1. SrTh2Au2Si4 in P-6m2, (0001) facet, alternative termination: PBE surface energy 1.1 J/m²